Formula, Space group, Case, Functional, Remark, Result
monoclinic Pt2CuAl, "P2/m, no. 10", +2% strain applied along the [001] axis, DFT-r2SCAN, -, theoretical VBM–CBM gap 0.0 eV
Fe3Al2Ge, P-3m1, -, PET-OMat-S (machine-learned potential), -, average volume per atom 12 Å³/atom
CoTiF6, Fm-3m, on the lattice of MnTiF6, DFT-PBEsol, -, electronic density of states near the Fermi level (within about 0.2 eV) 0.874 states/eV per atom; spin polarization near the Fermi level -100 %; G_VRH 30.02 GPa; isotropic Young's modulus in the Voigt–Reuss–Hill (VRH) scheme 77.79 GPa; elastic stiffness coefficient c11 122.9 GPa; elastic stiffness coefficient c12 33.69 GPa
orthorhombic Li2TaNbO6, "Imm2, no. 44", -, r2SCAN+rVV10, doubtful: it includes the strain energy of another functional's geometry, formation energy from the elements -2.7 eV/atom
Si5Ge4Sn, Imm2, -, HSEsol, -, theoretical VBM–CBM gap 0.5 eV
monoclinic ordered SnS0.8Se1.2, "C2/m, no. 12", -, r2SCAN+D3(BJ), -, electron effective mass m* 0.37 m₀
rhombohedral ZnRhF6, "R-3, no. 148", -, DFT-r2SCAN, -, total magnetic moment per atom 0.1 Bohr magnetons per atom
orthorhombic GaAlTe3, "Cmc21, no. 36", -, MACE-MPA-0+D3(BJ) (machine-learned potential), -, G_VRH 15.44 GPa; isotropic Young's modulus in the Voigt–Reuss–Hill (VRH) scheme 40.21 GPa; isotropic Poisson ratio (VRH) 0.302
monoclinic NbSn2Te6, "C2/m, no. 12", -, r2SCAN+rVV10, -, theoretical VBM–CBM gap 0.0 eV
Sc5GaAs6, P4/mmm, -, PET-OMAD-S (machine-learned potential), -, formation energy from the elements -1.1 eV/atom
tetragonal Nb5W4Co, "P4/mmm, no. 123", -, DFT (LDA), -, electronic density of states near the Fermi level (within about 0.2 eV) 0.762 states/eV per atom
monoclinic Pb3Sn2CdTe6, "C2/m, no. 12", -, DFT-r2SCAN, doubtful: the gap is so narrow that the bands may be inverted, orientationally averaged effective hole mass (harmonic average) 0.141 m₀
LaTaO4, Pbca, -, DFT-PBEsol, -, electron effective mass m* 0.52 m₀
MgTiCdGa, Pmmm, on the lattice of MgTiZnGa, rMS-RPBEl, -, electronic density of states near the Fermi level (within about 0.2 eV) 0.444 states/eV per atom; average electron speed at the Fermi level 4.454 10⁵ m/s
tetragonal Cs2NaSbO4, "I-4, no. 82", external pressure of 0.5 GPa, revM11, -, theoretical VBM–CBM gap 9.8 eV
CI2Se4, Pna21, at 6 GPa, DFT (LDA), -, theoretical minimum direct band gap 1.049 eV